Calculated properties

Crystal & Space group & Case & Functional & Inertial (conductivity) effective mass at 300 K with 10²⁰ electrons/cm³ [m0] & Fermi surface complexity factor at 300 K for an electron concentration of 10²⁰ cm⁻³ & n-type PF_max (300 K, τ = 10 fs) [μW/(cm K²)] & Peak thermoelectric power factor (PF) for electrons along the most favorable axis at 300 K with a constant relaxation time of 10 fs [μW/(cm K²)] & Thermoelectric power factor (PF) anisotropy ratio, best/worst axis, with electron doping optimized for the best axis (T = 300 K) & Hole conductivity effective mass m*c (p = 10²⁰ cm⁻³, T = 300 K) [m0] \\
\hline
Ca26MgO27 & Fm-3m & temperature: 300, doping: 20 & r2SCAN meta-GGA & 0.59 & 3.5 & 11.9 & 11.9 & 1.0 & 1.43 \\